r²SCAN+rVV10 run on isolated Cu adatom on Al(111) with 25% W in the top layer (remark: the added element's arrangement is assumed) finished: distance to the closest Al atom at the transition state for the easiest surface hop = 2.33 Å, elevation above the unadsorbed surface's outermost atom at the activated state of the easiest hop = 1.64 Å, magnitude of the adatom's Hirshfeld spin moment at the transition state of the lowest-barrier hop = 0.00 μB